DFT results

* TiZrHf2Se8 in P3m1: HISS+SOC calculated direct band gap 1.072 eV
* ZnAgAsO4 in I-4: PBEsol+D3 calculated direct band gap 1.547 eV
* Zn2Mg2SeS3 in C2: HSE06 hybrid DFT calculated direct band gap 3.635 eV
* FeLiO3 in R-3: mBJ calculated direct band gap 2.123 eV